{"compound": "In2PSb", "space_group": "P3m1", "system": "(11-20) surface, 8.7 Å film", "method": "r2SCAN", "calculated band gap [eV]": 1.40}
{"compound": "LaTaO4", "space_group": "P2/c", "method": "PBE0@PBE", "calculated band gap [eV]": 6.54}
{"compound": "(0 0 1) m-hafnia surface", "system": "7.8 Å slab", "method": "HSE06@PBE", "calculated band gap [eV]": 6.10, "measured": "bulk HfO2 (monoclinic, P21/c): band gap = 5.8 eV"}
{"compound": "Ga2AlIn3N6", "space_group": "P31m, no. 157", "method": "PBEsol", "calculated band gap [eV]": 0.56}